DFT results

At the HSE06, intrinsic part, bands filled at 300 K level, La2CoGaO6 (R-3, no. 148) shows a HSE06 SHC of 3 ħ/e S/cm and a σSH (HSE06, spin ∥ spin current) of 0 ħ/e S/cm.